Calculated properties

amorphous SiO<sub>2</sub> with a surface Si-CH<sub>3</sub> density of 4.1 nm⁻², etch step (*O)2Si(CH3)2 + HF(g) → (*O)2SiF(CH3) + CH4(g) (HF replacing CH3), site: Si, initial bonds: O 1.64 Å, O 1.65 Å, C 1.84 Å, C 1.85 Å, bond broken: 1.84 Å, cell area: 1.45 nm² | r2SCAN+rVV10 (remark: this method missed its lab check on barriers; may include the release of crowding strain; one patch of a glass that a learned potential made; one site of one small amorphous model) | activation barrier (from the adsorbed state) 1.77 eV | transition-state energy (relative to the separated reactants) 1.34 eV | reverse barrier (from the adsorbed products) 3.76 eV
β-Si3N4(0001) with 6.0 OH and 6.0 NH per nm², carrying the product of O-H* + MoCl5 → O-MoCl4* + HCl, reaction MoCl4* + H2 → MoHCl3* + HCl, simulation cell cross-section 1.50 nm² | HSE06-D3(BJ)//r2SCAN+rVV10 (remark: not checked against measurements; the precursor's own reaction is doubtful; the slab has a lower form) | activation barrier (from the adsorbed state) 0.96 eV | transition-state energy (relative to the separated reactants) 0.91 eV | reaction energy (from the separated reactants to the adsorbed products) 0.42 eV | reaction energy (from the separated reactants to the separated products) 0.79 eV | desorption energy of the gaseous product 0.37 eV
pristine Si(100) in the p(2×2) asymmetric-dimer structure, etch step CH2F2(g) → CH2F (on 1 Si) + F (on 1 Si) (CH2F2 breaking its C-F bond), supercell cross-section 1.18 nm² | r2SCAN+rVV10 (remark: not checked against measurements) | activation barrier (from the adsorbed state) 0.19 eV | transition-state energy (relative to the separated reactants) -0.10 eV | reverse barrier 3.01 eV | overall barrier (largest rise from any state to a later one) 0.19 eV
otherwise clean GaAs(110), reaction H* + H* → H2(g) (recombinative desorption) at two top atoms that surface each other across a trough (Ga-H and As-H), 1.35 nm² cell | rev-vdW-DF2//r2SCAN+rVV10 (remark: r2SCAN+rVV10 missed its lab check on barriers) | activation barrier 0.54 eV | reverse barrier (from the adsorbed products) 0.92 eV
hydrogen-covered Si<sub>0.5</sub>Ge<sub>0.5</sub> (001) surface with 2×1 periodicity, apart from the reaction site, with in-plane lattice constrained to silicon (ε = −2.0%), reaction Cl* + H* → HCl(g) (recombinative desorption) at the two atoms of one dimer (Si-Cl and Si-H), periodic surface cell, 2.36 nm² | HSE06-D3(BJ)//r2SCAN+rVV10 with a ωB97M-V cluster correction (remark: r2SCAN+rVV10 missed its lab check on barriers; no saddle was found; one random arrangement of the alloy) | activation barrier 3.08 eV
amorphous Al<sub>2</sub>O<sub>3</sub> with 7.2 OH/nm², reaction TiCl4 → TiCl3* + Cl*, simulation cell cross-section 1.11 nm² | ωB97M-V//r2SCAN+rVV10 (remark: r2SCAN+rVV10 missed its lab check on barriers; an unconfirmed saddle; one patch of a glass that a learned potential made; other bonds change too; the saddle may be that of another motion; the slab has a lower form) | activation barrier (from the adsorbed state) 0.38 eV | transition-state energy (relative to the separated reactants) -1.33 eV